{"formula": "MnSbS2Cl", "sg": "No. 62", "case": "P atom occupying a S lattice site (5-fold site), substitution level 1/16", "xc": "HSE06", "remark": "not the ground state", "calculated maximum bandgap in the neighbourhood of the Fermi energy [eV]": 1.584, "calculated E_LUMO − E_HOMO [eV]": 0.245, "total magnetization of the cell [Bohr magnetons]": 39, "largest local spin magnetic moment μ_spin [Bohr magnetons]": 4.561}
{"formula": "Ca4CdHg3Ge4", "sg": "No. 121", "xc": "SG4", "calculated band gap [eV]": 0.00}
{"formula": "Sr2PtH4", "sg": "I4/mmm", "case": "neutral H vacancy (1-fold site), 35-atom cell, from the pure elements", "xc": "PBEsol", "formation energy [eV]": 1.73}
{"formula": "WC-type molybdenum monocarbide", "case": "vanadium atom occupying a Mo lattice site, substitution level 1/18", "xc": "HSE06", "density of states N(E) averaged over approximately E_F ± 0.4 eV [states/eV per atom]": 0.190}
{"formula": "BaCuSn", "sg": "No. 129", "case": "(100) surface, 9.4 Å thick film", "xc": "r2SCAN", "surface energy γ [J/m^2]": 0.61}
{"formula": "InCrS3", "sg": "No. 36", "case": "two-dimensional structure, 2L", "xc": "LDA", "conduction band minimum below the vacuum level [eV]": 5.28}
{"formula": "BaCa4Mg", "sg": "No. 123", "xc": "PBEsol", "density of states N(E) averaged over approximately E_F ± 0.4 eV [states/eV per atom]": 1.224}
{"formula": "Ge13C", "sg": "I-4m2", "case": "neutral Ge vacancy (site 2 of 7), 28-atom cell", "xc": "GFN1-xTB (tight binding)", "density of states N(E) averaged over approximately E_F ± 0.4 eV [states/eV per atom]": 0.243}
{"formula": "Sc3Ga", "case": "slab model of the (10-10) surface, approximately 11 Å thick", "xc": "HSE12s", "density of states N(E) averaged over approximately E_F ± 0.2 eV [states/eV per atom]": 1.057}
{"formula": "FeTi2Si2", "sg": "P4/mbm", "xc": "PBEsol", "K_0 [GPa]": 176}
{"formula": "TaNb4Ge3", "sg": "No. 140", "case": "(101) surface, 9.1 Å thick film", "xc": "PBEsol", "work function φ [eV]": 4.16}
{"formula": "Y2PtAl", "sg": "P4/mmm", "xc": "SG4", "calculated band gap [eV]": 0.00}